Computed values

optB88-vdW gives MoNbPt6 [P-6m2, #187] an average DOS within approximately ±0.2 eV of the Fermi level of 0.598 states/eV per atom.

PBEsol gives WSiC2 [P3m1] (-0.5% uniaxial strain along [11-20]) an average DOS within approximately ±0.2 eV of the Fermi level of 0.333 states/eV per atom.

PBEsol predicts that MoTi [Pm-3m, #221] has an average DOS within approximately ±0.2 eV of the Fermi level of 1.697 states/eV per atom, an average vF of 4.213 10⁵ m/s, a Drude ħω_p (rms average over x, y and z) of 8.631 eV and an orientationally averaged ρλ figure of merit of 3.641 10⁻¹⁶ Ω m².

r²SCAN gives B31 nickel monosilicide (+1% uniaxial strain along [010]) an average DOS within approximately ±0.2 eV of the Fermi level of 0.228 states/eV per atom.